{"compound": "YAgS2", "space_group": "C2", "system": "(100) surface, 13.3 Å film", "method": "r²SCAN", "ionization energy [eV]": 6.26}
{"compound": "TiP₂S₆", "space_group": "R3", "system": "neutral Li interstitial defect (Liᵢ), 36-atom cell", "method": "r2SCAN+D3(BJ)", "greatest distance moved by any host atom [angstrom]": 0.094}
{"compound": "t-HfO₂", "system": "Ce-for-Hf substitution (Ce_Hf), 1 in 8", "method": "HSE", "cell parameter a [angstrom]": 3.592, "c-axis length [angstrom]": 5.186, "mean dopant-site bond length (CN = 4) [angstrom]": 2.238, "volume change per atom [%]": 2.708}
{"compound": "ScBiSe₃", "space_group": "P2₁/m", "method": "HSE", "cell parameter a [angstrom]": 6.712, "length of lattice vector b [angstrom]": 3.988, "c-axis length [angstrom]": 11.06, "crystal density [g/cc]": 5.686, "⟨d_NN⟩ [angstrom]": 2.720, "angle between the a and c axes of the conventional cell [°]": 104.4}